Calculated properties

Formula, Space group, Theory, Theoretical smallest direct gap [eV]
HfSnSSe3, Cm, evGW0@r2SCAN, 2.022